First-principles data

Calculations on a neutral zinc monovacancy (site 1 of 2) in a sheet of Zn2In2S5 (36-atom cell) with r2SCAN meta-GGA (remark: doubtful) yield an E_vac − E_F of 6.27 eV.

Calculations on a (110) slab of La3Ir3Ga2 in Cmcm, no. 63 (7.8 Å film) with mBEEF yield an E_vac − E_F of 2.70 eV.

With r2SCAN meta-GGA, we obtain for the (001) surface of FrVTe2 in C2/c (11.3 Å film) (remark: doubtful: the cell's symmetry or starting geometry may have kept it from a lower structure) an E_vac − E_F of 4.11 eV.

With r2SCAN meta-GGA, we obtain for a (110) slab of Nb3Cu2 in I4/mmm, no. 139 (6.9 Å film) an E_vac − E_F of 4.54 eV.

Calculations on a (100) slab of Mg2Rh2Si in P4/mbm, no. 127 (12.1 Å film) with OFR2 yield an E_vac − E_F of 3.74 eV.

With r2SCAN meta-GGA, we obtain for a neutral tellurium monovacancy (next to 3 Zr) in a sheet of Zr2VTe6 (27-atom cell) (remark: doubtful) an E_vac − E_F of 5.19 eV.

Calculations on a (110) slab of HfTaC2 in P4/nmm, no. 129 (11.3 Å film) with SG4 yield an E_vac − E_F of 3.41 eV.

Calculations on a (110) slab of Ca5PdAg4 in P4/mmm, no. 123 (7.6 Å film) with GGA-PBEsol yield an E_vac − E_F of 2.95 eV.

Calculations on a (101) slab of Mn2FeAl3 in P4/mmm, no. 123 (8.1 Å film) with GGA-PBEsol yield an E_vac − E_F of 4.17 eV.

With r2SCAN meta-GGA, we obtain for a (110) slab of Ti5Pd in P4/mmm, no. 123 (4.1 Å film) an E_vac − E_F of 3.96 eV.

Calculations on a (010) thin film of Hf2S3 (about 11 Å thick, with Te for the outermost S) with HSE06 hybrid DFT yield an E_vac − E_F of 4.07 eV.

With r2SCAN meta-GGA, we obtain for a (100) slab of ScCoH3 in Cmcm, no. 63 (5.2 Å film) (remark: doubtful) an E_vac − E_F of 2.92 eV.

With r2SCAN meta-GGA, we obtain for a (100) slab of NbNiSi in P4/nmm, no. 129 (8.8 Å film) an E_vac − E_F of 4.37 eV.

Calculations on the (110) surface of Ta2MnRu in P4/mmm (4.3 Å film) with GGA-PBEsol yield an E_vac − E_F of 4.57 eV.

With HSE06 hybrid DFT, we obtain for the (001) surface of PdAu4Ag4 in I4/mmm (4.0 Å film) an E_vac − E_F of 4.78 eV.

With GGA-PBEsol, we obtain for a (010) film of Ba2YS3 (about 13 Å thick (on the ordered crystal's own axes), with O for the outermost S) an E_vac − E_F of 2.41 eV.

With DFT-LDA, we obtain for a (001) thin film of MoNi2 (about 8 Å thick ({0001} on the underlying hexagonal axes)) an E_vac − E_F of 5.05 eV.

Calculations on the (110) surface of MgYScAl in F-43m (10.0 Å film) with vdW-DF3-opt2 yield an E_vac − E_F of 4.02 eV.

With WC, we obtain for the (110) surface of Ag5Ga4 in I4/mmm (21.0 Å film) (remark: doubtful: the cells may differ in a second way, such as a distortion that only some of them made, so their differences needn't come from the stated change) an E_vac − E_F of 4.27 eV.

With r2SCAN meta-GGA, we obtain for a (110) slab of RhPd8 in I4/mmm, no. 139 (17.4 Å film) an E_vac − E_F of 5.03 eV.

Calculations on a (11-20) slab of CoAu3Al6 in P3m1, no. 156 (8.5 Å film) with r2SCAN meta-GGA yield an E_vac − E_F of 4.66 eV.

Calculations on the (100) surface of Ba4GaO in Pmn21 (10.6 Å film) with HSE06 hybrid DFT yield an E_vac − E_F of 1.85 eV.

With HSE06 hybrid DFT, we obtain for the (010) surface of MnFe2Ni3 in Amm2 (6.9 Å film) an E_vac − E_F of 4.07 eV.

With r2SCAN meta-GGA, we obtain for a (111) thin film of NbW (about 7 Å thick, with Mo for the outermost Nb) an E_vac − E_F of 4.16 eV.

Calculations on a neutral tantalum monovacancy (site 1 of 2) in a sheet of Ta2W2MoS10 (30-atom cell) with HSE06 hybrid DFT yield an E_vac − E_F of 5.87 eV.

With BLYP, we obtain for a (11-20) slab of BaNiCu2 in R-3m, no. 166 (8.3 Å film) an E_vac − E_F of 1.75 eV.

With WC, we obtain for a (110) thin film of YScIrZn (about 10 Å thick, with Hf for the outermost Sc) an E_vac − E_F of 3.47 eV.

With HSE12s, we obtain for a (010) slab of ScHfAu4 in C2/m, no. 12 (7.0 Å film) an E_vac − E_F of 4.00 eV.

With HSE06 hybrid DFT, we obtain for a (10-10) slab of PdCu3 in P63/mmc, no. 194 (9.0 Å film) an E_vac − E_F of 4.77 eV.

Calculations on a (110) slab of CoNiCu3Al5 in P4mm, no. 99 (6.2 Å film) with r2SCAN meta-GGA yield an E_vac − E_F of 4.78 eV.

With GGA-PBEsol, we obtain for a (10-10) slab of KSrBi in P63/mmc, no. 194 (10.2 Å film) an E_vac − E_F of 3.52 eV.

Calculations on a (11-20) slab of Ti2Ni3Si4 in P-3m1, no. 164 (7.6 Å film) with MVS yield an E_vac − E_F of 4.52 eV.